First-principles data

formula; case; method; remark; result
metal-to-metal interface of fcc Ir(001) with an interfacial N dose of 6.8 × 10¹⁴ at/cm²; bottom layer named first, in-plane close-packed directions parallel; r2SCAN meta-GGA; an idealized interface; "mean Bader net charge q of the N atoms in the interfacial layer -0.92 e; shortest nitrogen-iridium distance 1.93 Å"
bcc Mo(110)/melt-quenched Ta₂ON/bcc Mo(110) junction with a Ta₂ON thickness of about 10 Å; ground state among 3 small samples only, first-named layer at the bottom, close-packed rows parallel across the stack; r2SCAN meta-GGA; "a learned potential made the glass; the film is partly ordered"; "mean Bader net charge q of the N atoms in the interfacial layer -1.67 e; mean Bader net charge q of the Ta atoms in the interfacial layer 1.47 e; mean Bader net charge q of the O atoms in the interfacial layer -1.30 e"